DFT results

## SiO₂(101) (α-cristobalite, 4.9 single silanols/nm²), band of the O-H stretch of weakly hydrogen-bonded OH bonded to Si (the 2nd highest in wavenumber of 3 such; one mode per cell) at the reacting site after the step Hf-O-H* + ZrCl4 → Hf-O-ZrCl3* + HCl (earlier: HfCl4 binds at O-H and loses Cl as HCl, then H2O replaces the grafted group's Cl with OH, releasing HCl (three times)), computational cell 1.6 nm² in area
r2SCAN+rVV10 results
remark: the product may have lower forms
mean bond length ⟨r⟩ of the stretching bonds: 0.968 Å
Cartesian IFC between the bonded atoms in the bond direction: 46.7 eV/Å²
length of the H···Cl hydrogen bond: 2.42 Å

## wurtzite-type GaN with calcium substituted on 12.5% and germanium on 12.5% of the cation sites, zero pressure, one Ga₃₆Ca₆Ge₆N₄₈ SQS, single-domain state
hybrid DFT (HSE06) results
remark: not checked against measurements
elastic constant C11: 297 GPa
elastic constant C12: 124 GPa
elastic constant C13: 98 GPa
elastic constant C33: 310 GPa
elastic constant C44: 82 GPa

## an O vacancy with added Cl near the interface of amorphous HfO2 on amorphous SiO2, 2.7 Å into the amorphous HfO2 from interface 1
HISS results
remark: one site in one model; shallow levels aren't counted
equilibrium trap charge state with EF at Ev of a-HfO₂: 3 e
defect charge state with the Fermi level at the conduction band edge of amorphous HfO₂: -3 e

## MoP [P-6m2], Sn migration by the vacancy mechanism, on Mo's site, paired with a vacancy of Mo
optB86b-vdW on r2SCAN geometries results
remark: not checked against measurements; a structure wasn't relaxed in its final electronic state; an upper bound; activation energies built on it missed their lab check
activation energy for migration within the (001) plane: 3.72 eV
upper bound on the migration barrier for three-dimensional diffusion: 4.33 eV
maximum saddle-point energy of the dopant-moving jumps, with the lowest dopant–vacancy pair as zero: 0.67 eV

## bixbyite indium oxide, Mn_In, In site type: 6 × O at mean 2.18 Å, spin polarization 3 μB at q = +1 and 4 μB at q = 0, metastable minimum used for q = 0
DD-r2SCAN results
remark: the host also self-traps holes; such barriers missed their lab check, and real ones can be far lower
non-radiative hole-capture barrier by Marcus theory, starting from charge state 0: 0.15 eV

## amorphous In-Ga-Zn-O (In:Ga:Zn = 5:1:6), O atom (neighbours Ga at 1.84 Å (which has 4 O), Zn at 2.01 Å (4 O), In at 2.11 Å (5 O); 3.6 Å from the defect) at an O vacancy holding one H (charge -1; as H on metal; the missing O was bonded to 4 Zn; nearest metals Zn at 1.8 Å, Zn at 1.9 Å, Zn at 2.1 Å, Zn at 2.1 Å and Ga at 3.5 Å)
DFT (r2SCAN) results
remark: such values missed their lab check; a learned potential made the glass; it may ionize in a larger cell; metals trap two of the electrons, and in HSE06 such forms are almost never as stable as charge +1
C_Q(¹⁷O): 5.49 MHz
electric field gradient asymmetry parameter: 0.42

## solid Ga(C7H14NOS)3 (C7H14NOS has SMILES CC(C)N(C(=O)[S-])C(C)C), molecular crystal, SG P1̄, 2 f.u./primitive cell, hypothetical packing modeled on the In analog
r2SCAN-D4//rev-vdW-DF2 results
remark: the same calculation in rev-vdW-DF2 missed its lab check on differences between like compounds; melting and decomposition are ignored; this method overstates metal-organics' vapor pressures, on average over tenfold; the molecule's bonding changes as it leaves the crystal
log₁₀(P_sat/Pa) at 25 °C: -5.5
log₁₀(P_sat/Pa) at 175 °C: 3.2
log₁₀(P_sat/Pa) at 225 °C: 4.9
log₁₀(P_sat/Pa) at 275 °C: 6.3
equilibrium sublimation temperature at p = 1 Torr: 422 K

## initially clean rutile GeO₂(110) with 1.9 adsorbed HCl molecules per nm², periodic surface cell, 1.07 nm² in area
r2SCAN+rVV10 results
remark: from a provisional projection; sensitive to the slab's thickness
mean ICOHP for H-O pairs where the added H binds to 1 O: -8.91 eV
mean H-O bond order (ICOBI) for added H bonded to 1 O: 0.73

## wurtzite gallium nitride [No. 186], Ca_Ga–In_Ga, charge +1, spin 1, about Cs symmetry, nucleus: Ga with 4 N at 1.93 to 1.95 Å, 4.67 Å from the atom with the most spin, mean of 2 alike
hybrid DFT (HSE06) results
remark: the isotropic part lacks core polarization
A_iso(⁶⁹Ga): -5.53 MHz
⁶⁹Ga anisotropic hyperfine parameter b (A∥ = a + 2b): 1.62 MHz

## the gas-phase protolysis WBr4I + HI → WBr3I2 + HBr
PBE0-D3(BJ)//ωB97X-D3(BJ) results
remark: the same calculation in ωB97M-V missed its lab check on transition metals' reaction enthalpies; strong spin-orbit coupling is left out
heat of reaction ΔH at 298 K: 1.5 kJ/mol

## monoclinic ZrO2 [P21/c], Ta on Zr's site next to Y on Zr's site, charge +1, spin 1/2, about C1 symmetry, nucleus: O with 3 Zr at 2.03 to 2.18 Å, 2.77 Å from the atom with the most spin
hybrid DFT (HSE06) results
¹⁷O A-tensor eigenvalue of smallest magnitude: 0.14 MHz
principal component of A(¹⁷O) with the second-largest magnitude: -0.24 MHz
largest-magnitude principal value of the ¹⁷O hyperfine tensor: -28.7 MHz
core correction A1c to the ¹⁷O Fermi-contact hyperfine coupling: 8.06 MHz

## elementary step N₂O* ⟶ NO* + N* on an Ir(111) surface precovered with hexafluoroacetylacetonate at 1.9 nm⁻², 1.61 nm² cell, hfac: hexafluoroacetylacetonate
r2SCAN+rVV10//rev-vdW-DF2 results
remark: not checked against measurements
reaction energy relative to isolated adsorbed species, without coadsorbate interactions: -1.22 eV